Simulation summary

At the TASK level, V_O with 2 La on 2 neighbouring Hf sites near the m-HfO₂(001)/a-SiO₂ interface (within monoclinic HfO₂, 0.2 Å away from interface no. 1) (remark: one site in one model; one charge is only metastable; the defect moves or rebonds away from this site; the same calculation in HSE06 missed its lab check) shows an E(0/-1) − E_v, m-HfO₂ of 5.82 eV.